Simulation summary

V<sub>2</sub>TiWO<sub>8</sub> (space group Cm) | PET-OMat-S (machine-learned potential) (remark: without LO-TO splitting) | highest Γ-point phonon frequency: 874 1/cm
Mg<sub>6</sub>YLu (space group P4/mmm), at the lattice parameters of LuYIn<sub>6</sub> | DFT (PBEsol) | calculated band gap: 0.00 eV